Relaxed structures from a DFT study of these cases:
- tricarbonyl(trimethylenemethane)ruthenium adsorbed on a full inhibitor layer of butanethiol (bound by BuSH → C4H9S* + H*; 4.4 per nm²) on bare NiSi(010), in the setting Pnma, whose b is the shortest axis
- the reaction Ru(tmm)(CO)3 → Ru(tmm)(CO)2* + CO* (Ru(tmm)(CO)3 = tricarbonyl(trimethylenemethane)ruthenium) at a full inhibitor layer of butanethiol (bound by BuSH → C4H9S* + H*; 4.4 per nm²) on bare NiSi(010), in the setting Pnma, whose b is the shortest axis
- the reaction [C4H9S]* + Ru(tmm)(CO)3 → [C4H9S]Ru(tmm)(CO)2* + CO (Ru(tmm)(CO)3 = tricarbonyl(trimethylenemethane)ruthenium) at a full inhibitor layer of butanethiol (bound by BuSH → C4H9S* + H*; 4.4 per nm²) on bare NiSi(010), in the setting Pnma, whose b is the shortest axis
- tricarbonyl(trimethylenemethane)ruthenium adsorbed on a full inhibitor layer of butanethiol (bound by BuSH → C4H9S* + H*; 4.4 per nm²), less one molecule per cell, on bare NiSi(010), in the setting Pnma, whose b is the shortest axis
- the reaction Ru(tmm)(CO)3 → Ru(tmm)(CO)2* + CO* (Ru(tmm)(CO)3 = tricarbonyl(trimethylenemethane)ruthenium) at a full inhibitor layer of butanethiol (bound by BuSH → C4H9S* + H*; 4.4 per nm²), less one molecule per cell, on bare NiSi(010), in the setting Pnma, whose b is the shortest axis
- the reaction [C4H9S]* + Ru(tmm)(CO)3 → [C4H9S]Ru(tmm)(CO)2* + CO (Ru(tmm)(CO)3 = tricarbonyl(trimethylenemethane)ruthenium) at a full inhibitor layer of butanethiol (bound by BuSH → C4H9S* + H*; 4.4 per nm²), less one molecule per cell, on bare NiSi(010), in the setting Pnma, whose b is the shortest axis

They can include metastable forms and reference structures, such as a clean host or a free molecule. Learned potentials proposed many of the starting structures, and made any amorphous part.

A slab (C23H46Ni40O3RuS4Si40), relaxed in r2SCAN+rVV10 with the first 32 atoms held:
157
Lattice="10.1792 0 0 0 11.0949 0 0 0 30" pbc="T T F"
Si 4.181 0.468 6
Si 9.271 0.468 6
Si 1.636 2.305 6
Si 6.726 2.305 6
Ni 5.048 3.819 6
Ni 10.138 3.819 6
Ni 2.503 4.502 6
Ni 7.593 4.502 6
Si 4.181 6.016 6
Si 9.271 6.016 6
Si 1.636 7.853 6
Si 6.726 7.853 6
Ni 5.048 9.367 6
Ni 10.138 9.367 6
Ni 2.503 10.049 6
Ni 7.593 10.049 6
Ni 2.586 1.045 7.674
Ni 7.676 1.045 7.674
Ni 0.041 1.728 7.674
Ni 5.131 1.728 7.674
Si 3.453 3.242 7.674
Si 8.543 3.242 7.674
Si 0.908 5.079 7.674
Si 5.998 5.079 7.674
Ni 2.586 6.593 7.674
Ni 7.676 6.593 7.674
Ni 0.041 7.276 7.674
Ni 5.131 7.276 7.674
Si 3.453 8.79 7.674
Si 8.543 8.79 7.674
Si 0.908 10.626 7.674
Si 5.998 10.626 7.674
Si 9.27 0.434 9.31
Si 1.668 2.302 9.33
Si 6.657 2.347 9.294
Ni 2.524 4.503 9.341
Si 4.197 6.044 9.35
Si 9.255 6.03 9.339
Si 1.655 7.864 9.337
Si 6.688 7.85 9.336
Ni 5.022 9.368 9.335
Ni 2.527 10.056 9.337
Si 4.199 0.492 9.351
Ni 10.136 3.815 9.352
Ni 5.014 3.851 9.382
Ni 7.56 4.515 9.369
Ni 10.133 9.353 9.392
Ni 7.556 10.02 9.362
Ni 7.612 1.033 10.849
Si 8.512 3.16 10.944
Si 0.943 5.174 10.879
Ni 2.664 1.048 11.039
Ni 0.068 1.749 10.978
Si 3.445 3.199 11.037
Ni 2.641 6.623 10.999
Ni 7.657 6.591 10.974
Si 8.497 8.715 11.036
Si 1.006 10.684 10.954
Si 5.864 10.667 11.05
Ni 5.128 1.704 11.109
Si 5.941 5.136 11.076
Ni 0.054 7.26 11.077
Ni 5.1 7.279 11.091
Si 3.486 8.855 11.099
Si 9.201 0.4 12.381
Ni 10.1 3.864 12.405
Ni 7.6 4.491 12.413
Ni 7.501 10.06 12.449
Ni 2.375 4.457 12.515
Ni 10.121 9.428 12.461
Si 1.59 2.278 12.591
Si 6.782 2.406 12.567
Ni 4.993 3.804 12.565
Si 6.659 7.922 12.619
Si 1.668 7.962 12.553
Ni 2.459 10.11 12.661
Si 4.13 5.912 12.789
Si 9.18 6.101 12.771
Ni 5.003 9.504 12.755
Si 4.1 0.6 13.136
H 6.878 7.234 13.909
H 1.952 7.401 13.876
S 7.819 0.824 14.028
H 1.5 1.755 13.969
S 0.819 5.157 13.951
H 8.903 6.871 14.018
S 0.923 10.146 14.335
C 5.441 9.234 14.462
H 2.52 3.461 14.727
S 3.976 6.749 14.825
H 1.109 7.917 15.306
H 9.709 0.832 15.435
C 3.233 3.407 15.529
H 5.73 5.218 15.477
O 5.989 9.178 15.471
Ru 4.262 1.488 15.629
C 5.872 2.41 15.64
H 0.442 3.475 15.625
H 3.848 4.282 15.632
C 0.461 4.565 15.644
H 9.714 8.669 15.584
C 0.615 8.843 15.603
C 8.682 1.12 15.65
H 1.377 1.435 15.701
H 8.624 2.193 15.823
H 8.497 4.758 15.846
C 5.336 6.142 15.898
H 6.137 6.884 15.882
O 6.684 3.181 15.961
H 1.357 4.869 16.191
C 9.41 5.115 16.329
H 9.393 6.209 16.287
C 2.147 1.445 16.454
H 8.357 10.342 16.639
C 4.555 11.024 16.645
C 2.908 2.627 16.687
H 7.006 0.348 16.76
C 8.095 0.302 16.781
H 2.15 9.527 16.934
C 1.086 9.277 16.976
H 2.015 0.757 17.279
H 3.87 5.374 17.272
C 4.8 5.946 17.317
H 0.556 10.183 17.285
H 4.04 7.957 17.468
C 3.968 2.465 17.623
O 4.56 10.319 17.561
H 1.424 7.289 17.718
H 4.668 3.271 17.791
H 9.669 3.571 17.808
C 9.476 4.65 17.787
H 5.519 5.328 17.864
H 6.539 8.1 17.905
H 9.985 7.899 18.035
C 0.866 8.185 18.018
C 8.586 0.79 18.142
H 9.68 0.859 18.147
C 4.553 7.23 18.105
H 7.37 4.409 18.175
H 8.214 1.808 18.302
H 0.167 5.119 18.261
H 3.845 1.759 18.436
H 7.98 6.028 18.514
C 8.219 4.965 18.575
C 5.819 7.844 18.686
H 3.864 7.002 18.924
H 8.483 9.955 19.127
H 5.597 8.76 19.231
H 7.017 10.918 19.276
C 8.108 10.973 19.264
H 6.297 7.146 19.378
C 1.306 8.634 19.405
H 2.359 8.925 19.4
H 8.33 4.705 19.63
H 0.724 9.499 19.735
H 1.176 7.842 20.145
H 8.443 0.233 20.24

A slab (C23H46Ni40O3RuS4Si40), relaxed in r2SCAN+rVV10 with the first 32 atoms held:
157
Lattice="10.1792 0 0 0 11.0949 0 0 0 30" pbc="T T F"
Si 4.181 0.468 6
Si 9.271 0.468 6
Si 1.636 2.305 6
Si 6.726 2.305 6
Ni 5.048 3.819 6
Ni 10.138 3.819 6
Ni 2.503 4.502 6
Ni 7.593 4.502 6
Si 4.181 6.016 6
Si 9.271 6.016 6
Si 1.636 7.853 6
Si 6.726 7.853 6
Ni 5.048 9.367 6
Ni 10.138 9.367 6
Ni 2.503 10.049 6
Ni 7.593 10.049 6
Ni 2.586 1.045 7.674
Ni 7.676 1.045 7.674
Ni 0.041 1.728 7.674
Ni 5.131 1.728 7.674
Si 3.453 3.242 7.674
Si 8.543 3.242 7.674
Si 0.908 5.079 7.674
Si 5.998 5.079 7.674
Ni 2.586 6.593 7.674
Ni 7.676 6.593 7.674
Ni 0.041 7.276 7.674
Ni 5.131 7.276 7.674
Si 3.453 8.79 7.674
Si 8.543 8.79 7.674
Si 0.908 10.626 7.674
Si 5.998 10.626 7.674
Si 6.681 2.393 9.246
Si 9.279 0.402 9.285
Si 4.19 0.453 9.304
Si 1.674 2.341 9.306
Ni 10.145 3.836 9.348
Ni 2.528 4.524 9.34
Ni 5.018 9.346 9.349
Ni 2.514 10.036 9.33
Ni 5.013 3.867 9.367
Ni 7.558 4.535 9.373
Si 9.251 6.049 9.369
Si 4.2 6.055 9.376
Si 1.652 7.829 9.362
Si 6.68 7.811 9.37
Ni 10.132 9.332 9.404
Ni 7.55 9.99 9.369
Ni 7.61 1.023 10.76
Ni 0.084 1.757 10.94
Si 8.555 3.187 10.927
Si 0.967 5.139 10.938
Si 1.009 10.685 10.948
Ni 2.662 1.076 10.967
Ni 5.137 1.743 10.966
Ni 7.629 6.581 11.048
Si 5.84 10.683 11.034
Si 3.473 3.258 11.063
Ni 2.637 6.604 11.06
Ni 0.049 7.245 11.115
Si 8.485 8.685 11.059
Si 3.456 8.828 11.097
Si 5.927 5.053 11.157
Ni 5.088 7.236 11.162
Si 9.178 0.394 12.303
Ni 7.646 4.458 12.431
Ni 7.458 10.065 12.404
Si 6.854 2.341 12.46
Ni 10.124 3.838 12.47
Ni 10.108 9.442 12.468
Si 1.613 2.245 12.582
Ni 2.401 4.412 12.623
Si 1.644 7.977 12.598
Ni 2.449 10.156 12.649
Si 6.596 7.987 12.714
Ni 4.924 9.548 12.748
Ni 5.045 3.613 12.822
Si 4.184 5.836 12.837
Si 9.194 6.111 12.823
Si 4.105 0.772 12.896
H 1.452 1.596 13.9
H 1.951 7.473 13.943
S 7.925 1.036 13.988
H 6.853 7.293 13.993
S 0.756 5.155 14.063
H 8.87 6.853 14.084
S 0.846 10.288 14.336
C 4.288 9.358 14.386
C 5.7 3.558 14.721
H 9.832 2.117 14.795
S 3.965 6.329 14.962
Ru 4.507 2.039 15.078
C 8.846 2.017 15.248
H 1.767 2.844 15.215
H 8.348 2.983 15.232
O 6.547 4.246 15.177
H 9.08 4.917 15.535
H 1.341 8.211 15.496
O 3.882 9.418 15.46
C 5.698 0.695 15.618
H 5.75 7.843 15.647
C 2.667 3.211 15.677
H 2.838 4.277 15.694
C 10.156 4.812 15.699
H 9.836 8.733 15.665
C 0.697 9.063 15.71
H 2.274 0.628 15.914
H 0.198 3.783 15.962
H 6.135 6.157 16.017
C 5.345 6.905 16.02
O 6.203 10.951 16.236
C 3.129 1.001 16.461
H 8.631 0.35 16.609
C 8.894 1.411 16.645
H 0.074 6.757 16.553
C 3.24 2.405 16.694
C 0.458 5.763 16.777
H 1.551 5.832 16.771
H 9.931 1.451 16.996
H 3.617 0.31 17.136
C 1.042 9.684 17.057
H 2.122 9.805 17.114
H 0.606 10.681 17.125
H 7.008 2.275 17.18
C 4.486 2.831 17.214
H 4.717 3.889 17.257
C 4.764 7.099 17.414
H 3.917 7.791 17.363
C 7.993 2.146 17.629
H 8.835 8.112 17.553
H 8.386 3.156 17.776
H 4.369 6.148 17.791
H 5.015 2.186 17.905
H 0.625 3.234 18.049
H 6.217 8.577 17.972
H 9.071 5.128 18.114
C 10.15 5.317 18.159
H 1.073 7.899 18.269
C 0.577 8.874 18.268
H 8.75 9.684 18.335
H 6.645 6.944 18.449
C 5.807 7.647 18.381
C 9.246 8.711 18.368
C 0.706 4.101 18.707
H 7.371 0.467 18.841
H 1.772 4.315 18.82
H 0.094 6.148 18.859
C 7.874 1.43 18.964
H 0.938 9.393 19.163
H 8.956 8.225 19.302
H 8.859 1.238 19.4
H 7.302 2.018 19.685
H 0.314 3.811 19.684
H 4.413 8.627 19.717
C 5.228 7.901 19.765
H 4.826 6.982 20.198
H 5.982 8.29 20.451

A slab (C16H40Ni40S4Si40), relaxed in r2SCAN+rVV10 with the first 32 atoms held:
140
Lattice="10.1792 0 0 0 11.0949 0 0 0 27.5" pbc="T T F"
Si 4.181 0.468 6
Si 9.271 0.468 6
Si 1.636 2.305 6
Si 6.726 2.305 6
Ni 5.048 3.819 6
Ni 10.138 3.819 6
Ni 2.503 4.502 6
Ni 7.593 4.502 6
Si 4.181 6.016 6
Si 9.271 6.016 6
Si 1.636 7.853 6
Si 6.726 7.853 6
Ni 5.048 9.367 6
Ni 10.138 9.367 6
Ni 2.503 10.049 6
Ni 7.593 10.049 6
Ni 2.586 1.045 7.674
Ni 7.676 1.045 7.674
Ni 0.041 1.728 7.674
Ni 5.131 1.728 7.674
Si 3.453 3.242 7.674
Si 8.543 3.242 7.674
Si 0.908 5.079 7.674
Si 5.998 5.079 7.674
Ni 2.586 6.593 7.674
Ni 7.676 6.593 7.674
Ni 0.041 7.276 7.674
Ni 5.131 7.276 7.674
Si 3.453 8.79 7.674
Si 8.543 8.79 7.674
Si 0.908 10.626 7.674
Si 5.998 10.626 7.674
Si 4.181 0.459 9.316
Si 9.281 0.477 9.342
Si 1.612 2.321 9.314
Si 6.713 2.345 9.305
Si 9.265 6.035 9.349
Si 1.641 7.845 9.336
Si 6.695 7.845 9.337
Ni 2.502 10.04 9.321
Ni 5.025 3.838 9.379
Ni 10.13 3.825 9.355
Ni 2.49 4.518 9.377
Ni 7.59 4.51 9.39
Si 4.186 6.046 9.359
Ni 5.02 9.353 9.356
Ni 10.128 9.355 9.354
Ni 7.584 10.043 9.357
Ni 2.595 1.05 10.939
Ni 7.673 1.064 10.914
Si 0.948 10.661 10.916
Ni 5.121 1.715 11
Si 3.415 3.193 11.004
Si 8.596 3.202 11.028
Si 0.877 5.152 11.012
Si 5.953 5.154 11.03
Ni 2.616 6.616 11.029
Ni 7.662 6.606 11.011
Ni 0.068 7.283 11.049
Si 8.514 8.713 11.004
Si 5.975 10.679 10.96
Ni 0.074 1.703 11.129
Ni 5.114 7.273 11.113
Si 3.399 8.784 11.061
Ni 7.542 4.487 12.429
Ni 10.101 9.408 12.443
Ni 7.544 10.069 12.395
Ni 4.995 3.794 12.468
Ni 2.449 4.517 12.514
Ni 5 9.423 12.484
Si 4.167 0.399 12.597
Si 1.69 2.365 12.638
Si 6.742 2.388 12.552
Ni 10.141 3.869 12.615
Si 1.632 7.896 12.644
Ni 2.386 10.092 12.617
Si 9.217 0.445 12.668
Si 9.182 6.004 12.664
Si 6.737 7.955 12.662
Si 4.182 5.935 12.764
H 2.052 1.806 13.959
H 9.287 6.627 14.019
H 1.817 7.399 14.04
H 6.983 7.373 14.013
S 7.723 1.203 14.235
S 0.742 10.641 14.204
S 1.184 4.644 14.369
H 3.991 8.614 14.419
S 4.49 6.295 14.878
H 9.146 9.167 14.889
H 8.125 3.421 15.019
C 4.477 8.087 15.253
H 5.513 8.43 15.315
H 3.124 3.699 15.423
H 0.547 8.594 15.44
C 10.083 9.475 15.362
C 8.208 2.447 15.515
H 5.512 1.768 15.724
H 9.264 2.26 15.725
C 2.072 3.724 15.707
H 1.707 2.698 15.765
H 5.66 3.492 16.019
H 3.081 10.374 16.112
H 7.897 8.014 16.386
C 5.836 2.506 16.467
H 2.722 7.978 16.49
C 3.742 8.375 16.552
H 9.166 10.977 16.587
C 7.326 2.331 16.744
C 9.838 10.121 16.714
H 1.977 5.55 16.822
H 4.701 10.295 16.77
H 9.894 4.348 16.94
C 3.695 9.868 16.867
C 1.861 4.48 17.015
H 7.17 9.461 17.088
H 0.602 10.514 17.105
H 7.493 1.361 17.228
C 7.848 8.625 17.29
H 4.234 7.838 17.372
H 0.578 2.017 17.502
H 3.939 2.375 17.517
H 7.656 3.094 17.46
C 5.008 2.34 17.733
C 0.514 4.194 17.676
H 2.667 4.205 17.707
C 9.224 9.136 17.709
H 9.907 8.289 17.843
H 7.399 8.012 18.074
H 5.216 1.377 18.208
C 0.435 2.788 18.264
C 3.153 10.137 18.265
H 3.011 0.109 18.447
H 2.191 9.641 18.416
H 5.233 3.124 18.461
H 0.342 4.925 18.472
H 9.648 2.601 18.739
H 9.151 9.63 18.683
H 1.213 2.644 19.019
H 3.836 9.755 19.028

A slab (C16H40Ni40S4Si40), relaxed in r2SCAN+rVV10 with the first 32 atoms held:
140
Lattice="10.1792 0 0 0 11.0949 0 0 0 27.5" pbc="T T F"
Si 4.181 0.468 6
Si 9.271 0.468 6
Si 1.636 2.305 6
Si 6.726 2.305 6
Ni 5.048 3.819 6
Ni 10.138 3.819 6
Ni 2.503 4.502 6
Ni 7.593 4.502 6
Si 4.181 6.016 6
Si 9.271 6.016 6
Si 1.636 7.853 6
Si 6.726 7.853 6
Ni 5.048 9.367 6
Ni 10.138 9.367 6
Ni 2.503 10.049 6
Ni 7.593 10.049 6
Ni 2.586 1.045 7.674
Ni 7.676 1.045 7.674
Ni 0.041 1.728 7.674
Ni 5.131 1.728 7.674
Si 3.453 3.242 7.674
Si 8.543 3.242 7.674
Si 0.908 5.079 7.674
Si 5.998 5.079 7.674
Ni 2.586 6.593 7.674
Ni 7.676 6.593 7.674
Ni 0.041 7.276 7.674
Ni 5.131 7.276 7.674
Si 3.453 8.79 7.674
Si 8.543 8.79 7.674
Si 0.908 10.626 7.674
Si 5.998 10.626 7.674
Si 4.178 0.445 9.307
Si 9.292 0.457 9.335
Si 1.613 2.323 9.306
Si 6.706 2.354 9.293
Si 4.181 6.041 9.349
Si 9.266 6.042 9.347
Si 1.641 7.845 9.339
Si 6.713 7.854 9.34
Ni 5.023 9.348 9.35
Ni 10.128 9.355 9.343
Ni 2.489 10.029 9.339
Ni 5.02 3.838 9.384
Ni 10.129 3.837 9.351
Ni 2.488 4.512 9.376
Ni 7.589 4.519 9.383
Ni 7.593 10.037 9.356
Ni 2.581 1.028 10.925
Ni 7.654 1.062 10.896
Ni 5.123 1.702 10.991
Si 3.404 3.168 11.001
Si 8.586 3.203 11.01
Si 0.875 5.158 11.021
Si 5.967 5.166 11.018
Ni 2.614 6.606 11.031
Ni 7.674 6.626 11.013
Ni 0.07 7.305 11.042
Si 0.921 10.624 10.991
Si 5.981 10.66 10.953
Ni 0.071 1.714 11.071
Ni 5.124 7.27 11.08
Si 3.41 8.762 11.062
Si 8.557 8.759 11.062
Ni 5.001 3.788 12.431
Ni 7.542 4.488 12.424
Si 9.15 0.457 12.546
Ni 2.437 4.467 12.52
Ni 5.014 9.403 12.476
Ni 7.496 10.063 12.453
Si 4.175 0.378 12.566
Si 1.658 2.307 12.633
Si 6.751 2.394 12.558
Ni 10.133 3.844 12.598
Si 9.195 5.986 12.64
Ni 10.095 9.463 12.635
Ni 2.442 10.08 12.621
Si 4.157 5.9 12.728
Si 1.613 7.917 12.653
Si 6.728 7.932 12.682
H 1.916 1.689 13.949
H 9.361 6.639 13.968
H 1.783 7.281 13.98
H 7.034 7.342 14.015
S 7.704 1.122 14.175
S 1.166 4.585 14.369
S 1.094 10.254 14.412
S 4.409 6.637 14.766
H 6.23 5.056 14.887
H 8.916 2.913 15.23
H 2.868 3.151 15.348
H 3.873 9.73 15.259
H 4.718 4.356 15.463
C 5.35 5.246 15.511
C 8.241 2.143 15.616
H 1.892 8.279 15.626
C 1.9 3.524 15.688
H 8.245 5.492 15.682
C 1.849 9.35 15.829
H 1.253 2.661 15.861
H 7.326 2.622 15.978
C 3.224 9.921 16.123
H 9.775 0.782 16.231
H 3.156 11.014 16.214
H 6.721 7.413 16.398
C 8.886 1.255 16.664
H 2.616 5.273 16.711
C 8.253 5.92 16.689
H 9.066 6.649 16.71
H 1.158 9.516 16.661
H 5.896 9.747 16.712
H 8.2 0.442 16.929
C 2.048 4.365 16.945
C 5.749 5.574 16.945
C 6.916 6.556 17.05
H 1.059 4.703 17.279
H 3.943 8.254 17.266
H 6.026 4.635 17.443
H 8.501 5.115 17.388
C 3.876 9.343 17.372
H 4.875 5.958 17.481
C 5.266 9.929 17.587
H 9.922 2.863 17.653
H 3.755 3.332 17.742
H 5.211 11.012 17.734
C 9.271 2.025 17.923
C 2.739 3.589 18.063
H 6.963 6.947 18.07
H 2.22 2.636 18.22
H 3.246 9.535 18.248
H 8.372 2.468 18.369
H 0.698 0.695 18.509
H 5.762 9.495 18.457
C 9.969 1.13 18.937
H 9.32 0.304 19.239
H 3.294 5.327 19.235
C 2.785 4.369 19.369
H 1.777 4.583 19.73
H 0.074 1.681 19.835
H 3.311 3.817 20.15

A slab (C23H46Ni40O3RuS4Si40), relaxed in r2SCAN+rVV10 with the first 32 atoms held:
157
Lattice="10.1792 0 0 0 11.0949 0 0 0 30" pbc="T T F"
Si 4.181 0.468 6
Si 9.271 0.468 6
Si 1.636 2.305 6
Si 6.726 2.305 6
Ni 5.048 3.819 6
Ni 10.138 3.819 6
Ni 2.503 4.502 6
Ni 7.593 4.502 6
Si 4.181 6.016 6
Si 9.271 6.016 6
Si 1.636 7.853 6
Si 6.726 7.853 6
Ni 5.048 9.367 6
Ni 10.138 9.367 6
Ni 2.503 10.049 6
Ni 7.593 10.049 6
Ni 2.586 1.045 7.674
Ni 7.676 1.045 7.674
Ni 0.041 1.728 7.674
Ni 5.131 1.728 7.674
Si 3.453 3.242 7.674
Si 8.543 3.242 7.674
Si 0.908 5.079 7.674
Si 5.998 5.079 7.674
Ni 2.586 6.593 7.674
Ni 7.676 6.593 7.674
Ni 0.041 7.276 7.674
Ni 5.131 7.276 7.674
Si 3.453 8.79 7.674
Si 8.543 8.79 7.674
Si 0.908 10.626 7.674
Si 5.998 10.626 7.674
Si 4.195 0.473 9.335
Si 9.258 0.477 9.35
Si 1.637 2.328 9.315
Si 6.691 2.325 9.322
Si 4.193 5.994 9.314
Si 9.261 5.999 9.314
Si 1.658 7.876 9.312
Si 6.724 7.862 9.313
Ni 5.026 9.356 9.326
Ni 10.135 9.373 9.332
Ni 2.505 10.052 9.346
Ni 5.023 3.817 9.381
Ni 10.122 3.826 9.361
Ni 2.495 4.503 9.377
Ni 7.574 4.498 9.36
Ni 7.571 10.041 9.393
Ni 0.064 7.288 10.947
Ni 2.613 1.06 10.961
Ni 7.59 1.06 10.96
Ni 0.081 1.769 11.038
Si 0.9 5.142 11.018
Ni 2.626 6.611 10.972
Ni 7.663 6.581 10.986
Ni 5.157 7.26 10.973
Si 8.566 8.731 11.017
Si 5.918 10.578 11.034
Si 0.933 10.686 10.965
Ni 5.107 1.69 11.099
Si 3.448 3.226 11.084
Si 8.53 3.219 11.055
Si 5.978 5.092 11.062
Si 3.456 8.78 11.052
Si 9.186 0.443 12.449
Ni 7.549 10.064 12.409
Si 4.147 0.314 12.615
Si 1.646 2.36 12.645
Ni 5.015 3.864 12.635
Ni 10.124 3.866 12.599
Ni 2.44 4.53 12.593
Si 4.136 5.989 12.645
Si 9.223 6.017 12.588
Si 1.57 7.879 12.565
Si 6.796 7.957 12.626
Ni 10.109 9.451 12.552
Ni 2.408 10.046 12.608
Si 6.737 2.325 12.655
Ni 7.56 4.48 12.672
Ni 4.972 9.291 12.707
H 1.926 1.73 13.945
H 9.351 6.721 13.885
H 1.615 7.233 13.891
H 7.125 7.367 13.951
S 4.342 7.608 14.197
S 1.119 4.666 14.403
C 7.513 4.871 14.356
S 1.017 10.265 14.36
H 7.286 10.464 14.451
S 7.542 1.766 14.684
O 4.27 3.156 14.737
C 7.093 0.093 15.265
H 2.298 8.491 15.345
H 10.108 7.672 15.419
H 6.021 0.074 15.48
O 7.587 5.009 15.513
C 5.08 3.325 15.559
H 6.171 7.252 15.733
C 1.485 9.115 15.707
H 2.32 1.924 15.806
C 5.091 7.103 15.798
H 4.901 6.031 15.908
C 1.635 3.963 16.04
H 0.598 2.075 16.114
H 2.638 4.363 16.206
C 0.339 8.278 16.234
H 8.982 10.729 16.158
C 1.579 2.487 16.376
H 1.884 9.774 16.484
C 7.951 10.895 16.487
Ru 6.634 3.178 16.622
H 9.713 8.927 16.575
H 0.957 4.497 16.712
H 4.609 8.981 16.719
H 7.593 8.787 16.833
H 3.39 7.747 16.933
C 4.466 7.912 16.921
H 1.549 6.686 17.017
H 7.977 0.694 17.111
H 9.297 5.997 17.077
H 9.086 3.819 17.166
C 7.438 9.746 17.341
C 0.761 7.359 17.375
H 6.36 9.863 17.469
C 5.857 1.873 17.599
C 8.481 3.109 17.738
H 2.62 0.278 17.777
H 9.054 2.205 17.941
C 1.852 2.3 17.87
H 6.873 5.398 17.902
C 9.769 6.542 17.897
H 0.869 0.374 18.029
H 2.83 2.733 18.113
O 5.327 1.06 18.227
H 1.203 7.951 18.186
C 1.828 0.836 18.284
C 6.622 4.428 18.339
H 9.007 7.184 18.343
C 5.02 7.558 18.297
H 6.114 7.576 18.28
H 1.111 2.863 18.447
H 4.738 6.529 18.535
H 9.182 9.656 18.645
H 10.071 5.816 18.655
C 8.095 9.75 18.716
C 7.781 3.692 18.909
H 5.745 4.5 18.979
H 4.808 9.534 19.176
H 7.878 10.689 19.232
H 7.73 8.935 19.344
H 1.983 0.72 19.358
H 3.407 8.489 19.407
C 4.499 8.504 19.371
C 7.95 3.352 20.194
H 4.869 8.224 20.358
H 8.759 2.697 20.496
H 7.275 3.708 20.964

A slab (C22H46Ni40O2RuS4Si40), relaxed in r2SCAN+rVV10 with the first 32 atoms held:
155
Lattice="10.1792 0 0 0 11.0949 0 0 0 30" pbc="T T F"
Si 4.181 0.468 6
Si 9.271 0.468 6
Si 1.636 2.305 6
Si 6.726 2.305 6
Ni 5.048 3.819 6
Ni 10.138 3.819 6
Ni 2.503 4.502 6
Ni 7.593 4.502 6
Si 4.181 6.016 6
Si 9.271 6.016 6
Si 1.636 7.853 6
Si 6.726 7.853 6
Ni 5.048 9.367 6
Ni 10.138 9.367 6
Ni 2.503 10.049 6
Ni 7.593 10.049 6
Ni 2.586 1.045 7.674
Ni 7.676 1.045 7.674
Ni 0.041 1.728 7.674
Ni 5.131 1.728 7.674
Si 3.453 3.242 7.674
Si 8.543 3.242 7.674
Si 0.908 5.079 7.674
Si 5.998 5.079 7.674
Ni 2.586 6.593 7.674
Ni 7.676 6.593 7.674
Ni 0.041 7.276 7.674
Ni 5.131 7.276 7.674
Si 3.453 8.79 7.674
Si 8.543 8.79 7.674
Si 0.908 10.626 7.674
Si 5.998 10.626 7.674
Si 4.191 0.473 9.334
Si 1.641 2.316 9.32
Si 6.69 2.317 9.328
Ni 10.134 3.815 9.349
Si 4.179 5.989 9.303
Si 9.269 5.995 9.32
Si 1.644 7.873 9.314
Si 6.734 7.882 9.303
Ni 5.027 9.365 9.323
Ni 10.131 9.372 9.332
Ni 2.499 10.051 9.34
Si 9.261 0.483 9.357
Ni 5.017 3.814 9.377
Ni 2.488 4.497 9.374
Ni 7.578 4.49 9.391
Ni 7.576 10.054 9.395
Ni 5.145 7.282 10.93
Ni 2.613 1.045 10.965
Ni 7.589 1.065 10.987
Si 8.579 3.192 11.041
Si 0.893 5.126 11.028
Si 5.956 5.135 11.033
Ni 2.611 6.613 10.968
Ni 7.671 6.608 10.958
Ni 0.058 7.277 10.982
Si 8.582 8.743 11.021
Si 3.437 8.783 11.038
Si 5.921 10.588 11.032
Si 0.935 10.659 10.981
Ni 0.101 1.747 11.054
Ni 5.105 1.69 11.098
Si 3.44 3.213 11.071
Ni 7.537 4.483 12.441
Ni 7.545 10.051 12.418
Si 9.181 0.439 12.471
Si 4.155 0.316 12.624
Ni 10.127 3.847 12.624
Ni 5.006 3.884 12.6
Ni 2.452 4.519 12.585
Si 4.129 6.002 12.615
Si 9.199 5.977 12.595
Si 1.566 7.872 12.583
Si 6.797 7.935 12.604
Ni 10.106 9.455 12.6
Ni 2.418 10.037 12.62
Si 1.67 2.354 12.658
Si 6.733 2.382 12.673
Ni 4.978 9.279 12.678
H 9.271 6.637 13.928
H 1.638 7.23 13.911
H 7.102 7.28 13.902
H 1.964 1.717 13.951
S 4.35 7.642 14.155
S 1.153 4.667 14.406
S 1.065 10.267 14.394
H 7.187 10.468 14.398
S 7.603 1.741 14.661
O 4.516 3.735 15.012
C 7.045 0.088 15.233
H 5.973 0.143 15.44
H 10.077 7.761 15.406
H 2.325 8.464 15.387
H 5.632 6.087 15.474
C 5.283 7.107 15.638
C 5.429 3.64 15.723
H 6.155 7.753 15.703
C 1.523 9.109 15.739
H 2.716 2.084 15.759
H 0.987 1.969 16.025
C 1.733 3.99 16.03
H 8.897 10.605 16.118
H 2.668 4.519 16.216
C 0.349 8.3 16.246
C 1.887 2.514 16.327
C 7.869 10.788 16.445
H 1.928 9.757 16.52
H 9.762 8.969 16.636
Ru 6.98 3.107 16.661
H 0.986 4.405 16.712
H 3.46 6.68 16.672
H 7.579 8.664 16.738
H 9.295 3.563 16.845
H 9.289 5.975 16.883
H 1.512 6.641 16.933
C 4.388 7.226 16.857
H 4.103 8.275 16.999
H 7.921 0.545 17.12
C 7.318 9.604 17.235
C 0.738 7.303 17.326
H 6.224 9.66 17.262
C 8.885 2.809 17.547
C 6.01 1.916 17.589
H 9.519 1.927 17.562
H 2.918 0.303 17.67
C 2.145 2.32 17.822
C 9.722 6.472 17.758
H 1.183 0.389 18.007
H 7.519 5.183 18.038
H 5.235 5.615 17.969
H 3.105 2.78 18.085
C 5.042 6.68 18.116
C 2.151 0.853 18.222
O 5.391 1.155 18.202
H 8.943 7.097 18.2
H 1.177 7.824 18.185
H 6.019 7.154 18.262
H 1.38 2.855 18.396
C 7.263 4.208 18.464
H 9.985 5.704 18.488
C 7.855 9.608 18.662
H 8.948 9.574 18.674
C 8.427 3.364 18.825
H 6.494 4.314 19.227
H 3.208 6.383 19.232
H 7.489 8.756 19.238
H 7.548 10.52 19.18
H 2.358 0.726 19.286
C 4.172 6.885 19.348
H 3.976 7.946 19.52
C 8.763 2.937 20.053
H 9.556 2.21 20.193
H 4.651 6.484 20.243
H 8.236 3.284 20.933
